Simulation summary

According to r²SCAN+rVV10 with HSE06 band edges, the Au(100)/CoAsS(010) interface (remark: this method failed a lab check: a barrier's change between two metals on one substrate) has a Schottky barrier Φ_n of 0.80 eV and a Schottky barrier Φ_p of 0.99 eV.
According to r²SCAN with HSE06 band edges, Nb on Ga2AsP(110) (remark: this method failed a lab check: a barrier's change between two contacts on one III–V crystal; this method failed a lab check: a barrier's change between two nitrides or other such compounds on Si or Ge) has a Schottky barrier Φ_n of 0.95 eV and a Schottky barrier Φ_p of 0.86 eV.
At the r²SCAN+rVV10 with HSE06 band edges level, the Bi(011̄2)/MgO(100) interface (remark: this method failed a lab check: a barrier's change between two metals on one substrate) shows a Schottky barrier Φ_n of 4.25 eV and a Schottky barrier Φ_p of 2.44 eV.
At the r²SCAN+rVV10 with HSE06 band edges level, 1L-HfSe₂ contacted by TiS₂ (remark: this method failed a lab check: a barrier's change between two contacts, against spectra) shows a Schottky barrier Φ_n of 1.041 eV and a Schottky barrier Φ_p of 0.095 eV.
At the r²SCAN+rVV10 with HSE06 band edges level, the Nb₂AlC(0001)/triclinic HfZrO₄(001) [baddeleyite (001)] interface (remark: this method failed a lab check: a barrier's change between two metals on one substrate) shows a Schottky barrier Φ_n of 1.16 eV and a Schottky barrier Φ_p of 4.21 eV.
According to r²SCAN+rVV10 with HSE06 band edges, monolayer GaSe on Sc(0001) (remark: the sheet didn't stay whole; this method failed a lab check: a barrier's change between two contacts, against spectra) has a Schottky barrier Φ_n of 1.545 eV and a Schottky barrier Φ_p of 1.443 eV.
At the r²SCAN+rVV10 with HSE06 band edges level, the ThIr₅(0001)/GaS(0001) interface (remark: this method failed a lab check: a barrier's change between two metals on one substrate) shows a Schottky barrier Φ_n of 0.65 eV and a Schottky barrier Φ_p of 1.63 eV.
At the r²SCAN with hybrid band edges level, 4H-SiC with an a-Ga₀.₈Sc₀.₂O₁.₅ overlayer (remark: a learned potential made the glass; this method failed a lab check: barrier for electrons) shows an electron tunneling barrier of -0.609 eV.